Simulation summary

AgAlSiSe₄ in I4̄, tetragonal | PET-OMAD-S (machine-learned potential) | Hill-averaged shear modulus G_H: 20.12 GPa | E_Hill: 51.04 GPa | C11: 52.20 GPa | C12: 23.40 GPa | C13: 30.92 GPa | C33: 58.12 GPa